First-principles data

Task: estimate the LDA result for FeLi3F6 in P-31m, no. 162.
Answer: highest spin magnetic moment among all atomic sites 3.875 μ_B

Task: estimate the r2SCAN result for Ga2CoO4 in I41/amd, no. 141.
Answer: highest spin magnetic moment among all atomic sites 2.653 μ_B

Task: estimate the HSE06 result for an isolated sheet of CrSBr.
Answer: highest spin magnetic moment among all atomic sites 3.038 μ_B

Q: What does HSE06 give for the (11-20) surface of Cs2TiPCl in P-6m2 (6.4 Å film)?
A: The highest spin magnetic moment among all atomic sites is 0.850 μ_B.

Q: What does r2SCAN give for a neutral Ge vacancy (V_Ge) (site 2 of 2) in Ge3SiO8 in C2, no. 5 (24 atoms per supercell) (remark: doubtful)?
A: The highest spin magnetic moment among all atomic sites is 0.837 μ_B.

Q: What does HSE06 give for Ni4SiGeO8 in F-43m, no. 216 (remark: doubtful)?
A: The highest spin magnetic moment among all atomic sites is 1.705 μ_B.

Q: What does LDA give for an isolated sheet of Bi2MnSe2Te2 in R-3m, no. 166 (1 monolayer)?
A: The highest spin magnetic moment among all atomic sites is 4.359 μ_B.

Task: estimate the SCAN result for the CrCuS2(11-20) surface in R3m, no. 160 (6.9 Å thick layer).
Answer: highest spin magnetic moment among all atomic sites 2.955 μ_B

Task: estimate the PBE result for a neutral K vacancy (V_K) (site 1 of 3) in K6Si2O7 in P21/c, no. 14 (30 atoms per supercell).
Answer: highest spin magnetic moment among all atomic sites 0.098 μ_B

Task: estimate the rev-vdW-DF2 result for CrOBr in Pmmn.
Answer: highest spin magnetic moment among all atomic sites 2.839 μ_B

Task: estimate the PBEsol result for CuSO4 in Cmcm, no. 63.
Answer: highest spin magnetic moment among all atomic sites 0.650 μ_B
Experimentally, CuSO4 (Pnma) has an ordered moment of 0.83 μB (for Cu, 4.2 K).

Task: estimate the PBE result for a neutral Mg vacancy in MgSiO3 in C2/m (30-atom cell).
Answer: highest spin magnetic moment among all atomic sites 0.502 μ_B